Computed values

1. Sc3AgZn2 [P4/mmm]: DFT (r2SCAN) 400–700 nm absorption cross section per volume of a sphere in water in the small-particle limit 21 μm²/μm³, 700–1350 nm absorption cross section per volume of a sphere in water in the small-particle limit 8.4 μm²/μm³
2. YGaGe [I41md]: DFT (r2SCAN) 400–700 nm absorption cross section per volume of a sphere in water in the small-particle limit 16 μm²/μm³, 700–1350 nm absorption cross section per volume of a sphere in water in the small-particle limit 5.1 μm²/μm³
3. CaCu4In [F-43m]: DFT (r2SCAN) 400–700 nm absorption cross section per volume of a sphere in water in the small-particle limit 15 μm²/μm³, 700–1350 nm absorption cross section per volume of a sphere in water in the small-particle limit 6.0 μm²/μm³
4. Cu5Te6 [C2/m]: DFT (r2SCAN) 400–700 nm absorption cross section per volume of a sphere in water in the small-particle limit 34 μm²/μm³, 700–1350 nm absorption cross section per volume of a sphere in water in the small-particle limit 2.3 μm²/μm³